Computed values

We ran DFT (PBE) on HfN2Nb (No. 187) and found that its E_form is -1.3 eV per atom.